Simulation summary

compound & space group & case & theory & remark & result \\
\hline
amorphous InGaZnO4 with 6.9 OH per nm² & - & reaction O-H* + Si2Cl6 → O-Si(SiCl3)Cl2* + HCl (first ligand exchange; SiCl3 = trichlorosilyl), 1.16 nm² cell & r²SCAN+rVV10 & this method missed its lab check on barriers; a barrierless path may exist; one patch of a glass that a learned potential made & transition-state energy (relative to the separated reactants) -0.95 eV; reverse barrier (from the adsorbed products) 0.35 eV \\
wurtzite-type AlN with lutetium substituted on 41.7% of the cation sites & - & zero stress, single Al$_{28}$Lu$_{20}$N$_{48}$ SQS, lowest-energy unconstrained switching path found, 48 f.u. reversed & HSE06 on r²SCAN+rVV10 geometries & - & calculated band gap (at the transition state) 3.67 eV \\
GaN & - & pair made of F in an interstitial position and F in an interstitial position, lowest-energy structure taken separately for each charge & DD-r²SCAN & not checked against measurements & lowest principal value of the elastic dipole (positive if it expands the crystal) (charge -2, Fermi level at the valence band top) 15.6 eV; middle principal value of the elastic dipole (positive if it expands the crystal) (charge -2, Fermi level at the valence band top) 17.4 eV; highest principal value of the elastic dipole (positive if it expands the crystal) (charge -2, Fermi level at the valence band top) 33.6 eV \\
process OCH$_3$(g) + e⁻ → HCHO(g) + H⁺(g) + 2e⁻ & - & parent molecule: methoxy radical & CCSD(T)//ωB97X-D3(BJ) & not checked against measurements & thermochemical threshold energy at 0 K 14.45 eV \\
AlRh & Pm-3m & isolated 1.05 nm thick (110) slab, 5-layer slab at 300 K, current in the [1-10] direction & DFT (r2SCAN) & not checked against measurements & ballistic conductance per width (Fermi level shifted by -0.2 eV) 6.31 G₀/nm; ballistic conductance per width (Fermi level shifted by -0.1 eV) 5.82 G₀/nm; ballistic conductance per width (Fermi level shifted by +0.1 eV) 5.17 G₀/nm; ballistic conductance per width (Fermi level shifted by +0.2 eV) 5.78 G₀/nm \\
model 2 of the a-SiO$_2$/a-InGaZnO$_4$ interface with a nearby oxygen vacancy & - & 3.4 Å from interface 2 in a-InGaZnO$_4$, coordinated by 1 Ga, 1 In and 1 Zn & hybrid DFT (HSE06) & one site in one model & net spin moment (charge state +2) 0.00 μB; shortest distance across the vacancy, Ga-Zn (charge state +2) 3.63 Å \\
methyl-functionalized amorphous SiO$_2$ (model of SiOCH) with 2.8 Si-CH$_3$/nm² and 1.4 OH/nm² & - & reaction OH* + triazole → C2H2N3* + H2O (triazole = 1,2,4-triazole), supercell area 1.45 nm², p$_{gas}$ = 10 Pa & transition-state theory on ωB97M-V//r²SCAN+rVV10 & r2SCAN+rVV10 missed its lab check on sticking probabilities; one patch of a glass that a learned potential made; the slab may have a lower form & Arrhenius activation energy of the reaction from the adsorbed state (250 °C) 1.42 eV; log10 of the rate constant of the reaction from the adsorbed state in s⁻¹ (250 °C) -1.6; log10 of the reverse rate constant in s⁻¹ (250 °C) 8.7; log10 of the reaction probability per collision (250 °C) -10.3 \\
amorphous Si2N2O & - & one H2 molecule, at one cell's bottleneck, in a ring of 7 Si, 5 N and 2 O atoms, centred 1.96 Å from the nearest atom of the undisturbed glass, closest contact H to O 1.99 Å & r²SCAN+rVV10 & a learned potential made the glass & length of the hop over the barrier 2.6 Å; largest net move of an atom of the glass in the hop over the barrier 0.2 Å; barrier of that single hop from its shallower side (at coarser settings) 0.47 eV; barrier of that single hop from its deeper side (at coarser settings) 0.54 eV \\
hydroxylated monoclinic ZrO$_2$ (-111) surface with a bridging OH density of 4.5 nm⁻² & - & reaction O-[C6H11]* + Ru(EtCp)2 → O-Ru(EtCp)* + [C6H11]EtCp (Ru(EtCp)2 = bis(ethylcyclopentadienyl)ruthenium) at a full inhibitor layer of 3-hexyne (bound by hexyne + H* → C6H11*; 3.0 per nm²), less one molecule per cell,, 1.33 nm² supercell & optB88-vdW//r²SCAN+rVV10 & not checked against measurements; other bonds change too; the reference layer relaxed to a lower form & reaction energy (from the separated reactants to the adsorbed products) 1.17 eV \\
diamond(111) with one C–H bond at each surface C atom & - & band of the antisymmetric Mo-O stretch of O bonded to Mo (one mode per cell) at the reacting site after the step C-H* + MoO2Cl2 → C-MoO2Cl* + HCl, cell area 0.9 nm² & DFT (PBEsol) & the product may have lower forms & mean length of the stretching bonds 1.687 Å \\
Cr3Si-type AsV$_3$ & - & r²SCAN geometry & r²SCAN+SOC & - & mean Fermi velocity 2.62 ×10⁵ m/s \\
amorphous Si$_3$N$_4$, surface groups: 4.3 NH$_2$/nm² + 4.3 NH/nm² & - & RuO4 adsorbed on a full inhibitor layer of HCOOH (bound by HCOOH + NH2* → CHO2* + NH3; 4.3 per nm²), 1.16 nm² supercell & rev-vdW-DF2//r²SCAN+rVV10 & not checked against measurements; one patch of a glass that a learned potential made; the slab has a lower form & molecular adsorption energy (negative if bound) -0.44 eV \\
wurtzite GaN with Er on 25% of the cation sites & - & stress-free, one quasi-random Ga36Er12N48 cell, single domain & hybrid DFT (HSE06) & not checked against measurements & elastic constant C11 271 GPa; elastic constant C12 129 GPa; elastic constant C13 114 GPa; elastic constant C33 253 GPa; elastic constant C44 75 GPa \\
clean ruthenium (0001) surface & - & tetrakis(dimethylamido)hafnium adsorbed on a full inhibitor layer of butylphosphonic acid (bound by BuPO3H2 → PC4H10O3* + ½ H2; 5.7 per nm²), 1.57 nm² supercell & r²SCAN+rVV10 & the reference layer relaxed to a lower form & shortest distance from the molecule's Hf to an inhibitor's H 3.27 Å; height of the precursor's Hf above the undisturbed layer's top heavy atom 3.1 Å; net Bader charge of the adsorbed molecule 0.02 e \\
aqueous Sn-O scission with F⁻ as the etching species (Sn(OH)$_3$-OSn(OH)$_3$ cluster for SnO$_2$) & - & 2 extra explicit H2O, [etchant] = 1 M, incoming ligand coordinates to the metal first & PBE0-D3(BJ)/SMD//B3LYP-D4 & this method missed its lab check; the metal has fewer neighbors than in many solids, so may react far more easily than its film; the metal may hold too few waters; ωB97M-V's barriers on metals are below measured ones; forms with a further bridge, which can be much lower, were left out & Gibbs energy barrier at 25 °C (largest rise from the reactants or any minimum reached first) 40.9 kJ/mol; log10 of the Eyring rate per bond in s⁻¹ (25 °C, 1 mol/L of etchant) 5.6 \\
SiCl adsorbed on Si-precovered Mo(110) with 16.9 Si atoms per nm² & - & surface cell area 1.12 nm² & rev-vdW-DF2 & the surface itself rearranges & shortest bond from adsorbate Si to surface Si 2.35 Å; Si-Cl bond length within the adsorbate 2.09 Å \\